Computed values

When monoclinic RaCo2(PO4)2·H2O [#5] is calculated with r²SCAN+U, the closest H–O contact distance is 0.97 Å, the closest P–O contact distance is 1.53 Å, the closest Co–O contact distance is 2.02 Å and the closest Ra–O contact distance is 2.83 Å.
We ran r²SCAN+U on orthorhombic lanthanum plutonium oxide La3PuO7 [#63] and found that its closest Pu–O contact distance is 2.11 Å and its closest La–O contact distance is 2.35 Å.
When hexagonal CaAg2 intermetallic [#191] is calculated with DFT (r2SCAN), the shortest Ag–Ag bond length is 2.73 Å and the closest Ca–Ag contact distance is 3.27 Å.
When monoclinic Cu8GaAl2 intermetallic [#12] is calculated with DFT (r2SCAN), the closest Cu–Al contact distance is 2.50 Å, the shortest Cu–Cu bond length is 2.53 Å and the closest Cu–Ga contact distance is 2.54 Å.